Computed values

Compound	Space group	Functional	Result
TiTaCo<sub>2</sub>	Fm-3m	DFT-r2SCAN	reflectivity at 450 nm 49 %; reflectivity at 550 nm 47 %; reflectivity at 633 nm 47 %; reflectivity at 650 nm 47 %
Rh8Zn5B4	Cmmm	DFT-r2SCAN	electric field gradient V<sub>zz</sub> at B -0.25 ×10²¹ V/m²; B quadrupolar asymmetry parameter η<sub>Q</sub> 0.52; size of the B NMR quadrupolar coupling C<sub>Q</sub> 0.250 MHz; highest pure quadrupole resonance frequency of boron 0.131 MHz
K<sub>2</sub>PbZrS<sub>4</sub>	P2/m	r2SCAN+rVV10 shifted to the HSE06 gap	long-wavelength limit of the optical refractive index n<sub>∞</sub> 2.58; ion-clamped dielectric constant 6.67; refractive index at 589 nm 3.02; birefringence Δn at long wavelengths 0.486; optical anisotropy Δn (589 nm) 0.918; E<sub>onset</sub> (direct absorption, α = 1/μm) 2.11 eV
K₃Bi₃USe₈	R-3m	r2SCAN+rVV10	average Bader charge of K 0.81 e; average Bader charge of Bi 1.20 e; average Bader charge of U 1.98 e; average Bader charge of Se -1.00 e
LaSiAs3	Pbca	DFT-r2SCAN	density of electronic states at ε<sub>F</sub> 0.25 per eV per atom
cobalt hureaulite (Co<sub>5</sub>(HPO<sub>4</sub>)<sub>2</sub>(PO<sub>4</sub>)<sub>2</sub>·4H<sub>2</sub>O)	-	r2SCAN+U	number of electrons in occupied 3d states per Co atom 7.2; normalized first moment of the occupied Co 3d projected density of states about the VBM -2.29 eV; number of electrons in occupied 1s states per H atom 0.4; normalized first moment of the occupied H 1s projected density of states about the VBM -8.09 eV; number of electrons in occupied 3p states per P atom 1.1; normalized first moment of the occupied P 3p projected density of states about the VBM -5.70 eV
TiNb<sub>2</sub>Ir<sub>9</sub>	P4/mmm	DFT-r2SCAN	enthalpy of formation -0.7 eV/atom
YGeS	I4/mmm	DFT-r2SCAN	CIELAB lightness L* 74; CIELAB a* 7; CIE b* 18; chroma in the CIE L*a*b* colour space 19
Pd<sub>3</sub>Cu<sub>5</sub>	Cmmm	DFT-r2SCAN	density of electronic states at ε<sub>F</sub> 0.35 per eV per atom
La<sub>2</sub>AlSi	Pmc2<sub>1</sub>	DFT-r2SCAN	number of electrons in occupied 3p states per Si atom 3.0; occupied Si 3p band centre relative to E<sub>F</sub> -2.11 eV
Sr<sub>3</sub>Zn<sub>2</sub>Si<sub>4</sub>	C2/m	DFT-r2SCAN	interband ε<sub>2</sub> averaged over 800–2500 nm 14
MnFeRh<sub>4</sub>Al<sub>2</sub>	P4/mmm	DFT-r2SCAN	site-resolved magnetic moment (Mn) 3.84 Bohr magnetons; site-resolved magnetic moment (Fe) 3.40 Bohr magnetons; site-resolved magnetic moment (Rh) 0.52 Bohr magnetons